DFT results

Formula; Symmetry; Case; Theory; WF [eV]
Au₂Y₃Ge₄; C2/m, #12; (010) slab, 4.4-Å-thick slab; DFT-r2SCAN; 4.19